Computed values

crystal, system, method, remark, result
amorphous indium gallium zinc oxide with an atomic ratio of In:Ga:Zn = 10:1:1, "O atom (bonded to 2 In, 1 Ga and 1 Zn; 3.17 Å from the defect) at interstitial H (charge +1; as a hydroxyl; nearest metals Zn at 2.5 Å, In at 2.8 Å, In at 2.9 Å, In at 3.0 Å and In at 3.0 Å)", LAK on r2SCAN geometries, such values missed their lab check; a learned potential made the glass; the structure isn't a minimum in HSE06; includes a lasting rearrangement of the glass, quadrupole coupling C_Q of ¹⁷O 2.59 MHz
amorphous In-Zn-O with In:Zn = 1:1, "O atom (of a hydroxyl; neighbours Zn at 2.03 Å (which has 5 O), In at 2.27 Å (6 O), In at 2.36 Å (5 O); H at 0.984 Å; 0.98 Å from the defect) at interstitial H (charge +1; as a hydroxyl; nearest metals Zn at 2.5 Å, Zn at 2.6 Å, Zn at 2.6 Å, In at 2.6 Å and In at 2.8 Å)", LAK on r2SCAN geometries, such values missed their lab check; a learned potential made the glass, quadrupole coupling C_Q of ¹⁷O -5.35 MHz; field-gradient asymmetry η 0.34
amorphous Ga-Zn-O with Ga:Zn = 1:2, "O atom (bonded to 1 Ga and 3 Zn; 3.09 Å from the defect) at an O vacancy holding one H (charge +1; as H on metal; the missing O was bonded to 4 Zn; nearest metals Zn at 1.7 Å, Zn at 1.9 Å, Zn at 2.1 Å, Zn at 2.4 Å and Zn at 3.4 Å)", r2SCAN, such values missed their lab check; a learned potential made the glass, quadrupole coupling C_Q of ¹⁷O 2.16 MHz; field-gradient asymmetry η 0.61
amorphous indium gallium zinc oxide with an atomic ratio of In:Ga:Zn = 2:3:1, "O atom (bonded to 1 In and 2 Ga; 3.84 Å from the defect) at interstitial H (charge -1; as a hydroxyl; nearest metals Zn at 2.2 Å, In at 2.4 Å, In at 2.6 Å, In at 2.8 Å and Ga at 3.3 Å)", r2SCAN, "such values missed their lab check; a learned potential made the glass; metals trap two of the electrons, and in HSE06 such forms are almost never as stable as charge +1", quadrupole coupling C_Q of ¹⁷O 5.43 MHz; field-gradient asymmetry η 0.44
amorphous indium gallium zinc oxide with an atomic ratio of In:Ga:Zn = 4:1:1, "O atom (bonded to 1 In and 2 Ga; 2.21 Å from the defect) at interstitial H (charge +1; as a hydroxyl; nearest metals Zn at 2.4 Å, Zn at 2.5 Å, In at 2.6 Å, Ga at 2.6 Å and Ga at 2.8 Å)", HSE06 on r2SCAN geometries, such values missed their lab check; a learned potential made the glass, quadrupole coupling C_Q of ¹⁷O 5.64 MHz
amorphous indium gallium zinc oxide with an atomic ratio of In:Ga:Zn = 5:1:6, "O atom (bonded to 1 In and 3 Zn; 3.50 Å from the defect) at interstitial H (charge -1; as a hydroxyl; nearest metals Zn at 2.3 Å, Zn at 2.4 Å, Zn at 2.5 Å, In at 2.9 Å and Zn at 2.9 Å)", LAK on r2SCAN geometries, "such values missed their lab check; a learned potential made the glass; it may ionize in a larger cell; metals trap two of the electrons, and in HSE06 such forms are almost never as stable as charge +1; includes a lasting rearrangement of the glass", quadrupole coupling C_Q of ¹⁷O 3.23 MHz
amorphous In-Zn-O with In:Zn = 1:2, "O atom (bonded to 3 In and 1 Zn at 1.99 to 2.43 Å), defect-free, quenched sample 7", LAK on r2SCAN geometries, such values missed their lab check; a learned potential made the glass, quadrupole coupling C_Q of ¹⁷O 2.84 MHz
amorphous indium gallium zinc oxide with an atomic ratio of In:Ga:Zn = 1:4:1, "O atom (bonded to 2 Ga and 1 Zn; 3.34 Å from the defect) at an O vacancy (charge 0; the missing O was bonded to 1 In, 1 Ga and 2 Zn; nearest metals Zn at 1.7 Å, In at 1.7 Å, Zn at 1.8 Å, Ga at 2.4 Å and Ga at 3.6 Å)", r2SCAN, "such values missed their lab check; a learned potential made the glass; the sign means little, as η is near 1", quadrupole coupling C_Q of ¹⁷O -3.65 MHz; field-gradient asymmetry η 0.92
amorphous indium gallium zinc oxide with an atomic ratio of In:Ga:Zn = 1:3:6, "O atom (bonded to 2 Ga and 1 Zn at 1.83 to 1.99 Å), defect-free, quenched sample 7", r2SCAN with semicore states, such values missed their lab check; a learned potential made the glass, quadrupole coupling C_Q of ¹⁷O 5.38 MHz
amorphous indium gallium zinc oxide with an atomic ratio of In:Ga:Zn = 1:3:2, "O atom (bonded to 1 In, 1 Ga and 1 Zn; 2.84 Å from the defect) at an O vacancy holding one H (charge -1; as H on metal; the missing O was bonded to 2 In, 1 Ga and 1 Zn; nearest metals Ga at 2.1 Å, In at 2.2 Å, Zn at 2.2 Å, In at 2.4 Å and Zn at 3.2 Å)", HSE06 on r2SCAN geometries, "such values missed their lab check; a learned potential made the glass; it may ionize in a larger cell; metals trap two of the electrons, and in HSE06 such forms are almost never as stable as charge +1", quadrupole coupling C_Q of ¹⁷O 3.49 MHz
amorphous In-Ga-O with In:Ga = 3:1, "O atom (bonded to 2 In and 1 Ga; 2.59 Å from the defect) at interstitial H (charge -1; as a hydroxyl; nearest metals In at 2.5 Å, Ga at 2.7 Å, In at 2.8 Å, In at 2.8 Å and In at 3.1 Å)", LAK on r2SCAN geometries, "such values missed their lab check; a learned potential made the glass; metals trap two of the electrons, and in HSE06 such forms are almost never as stable as charge +1", quadrupole coupling C_Q of ¹⁷O 4.56 MHz
amorphous indium gallium zinc oxide with an atomic ratio of In:Ga:Zn = 5:1:3, "O atom (bonded to 2 In and 2 Zn; 3.70 Å from the defect) at interstitial H (charge +1; as a hydroxyl; nearest metals In at 2.6 Å, In at 2.6 Å, In at 2.7 Å, In at 2.7 Å and In at 2.8 Å)", r2SCAN, such values missed their lab check; a learned potential made the glass, quadrupole coupling C_Q of ¹⁷O 3.02 MHz; field-gradient asymmetry η 0.56